At the MACE-MPA-0 (machine-learned potential) level, InGaAlN3 [No. 25] (ordering with Pmm2 symmetry, 20% of pairs unlike) shows a relative energy vs. the Pmm2 ordering with 60% heteroatomic pairs of 4.621 meV per atom.